* Hf4IrAs in P4/mcc, 193Ir Mössbauer spectrum: r2SCAN Ir Mössbauer isomer shift with respect to iridium metal 2.19 mm/s
* PdIrBaGe2 in I-4m2, No. 119, 193Ir Mössbauer spectrum: r2SCAN Ir Mössbauer isomer shift with respect to iridium metal -0.20 mm/s
* IrNiSrO6 in P312, No. 149, 193Ir Mössbauer spectrum: r2SCAN Ir Mössbauer isomer shift with respect to iridium metal 0.95 mm/s
* IrNi7Co4 in P-1, No. 2, 193Ir Mössbauer spectrum: r2SCAN Ir Mössbauer isomer shift with respect to iridium metal 1.16 mm/s
* GaIrSc2 in Fm-3m, No. 225, 193Ir Mössbauer spectrum: r2SCAN Ir Mössbauer isomer shift with respect to iridium metal 1.50 mm/s, Ir Mössbauer ΔEQ 0.00 mm/s
* Al3IrCa3Ge2 in P-62m, No. 189, 193Ir Mössbauer spectrum: r2SCAN Ir Mössbauer isomer shift with respect to iridium metal 0.64 mm/s
* Bi4Pd2Ir in C2/m, No. 12, 193Ir Mössbauer spectrum: r2SCAN Ir Mössbauer isomer shift with respect to iridium metal -0.65 mm/s
* Ga2InIr2 in I4/mmm, No. 139, 193Ir Mössbauer spectrum: r2SCAN Ir Mössbauer isomer shift with respect to iridium metal -0.14 mm/s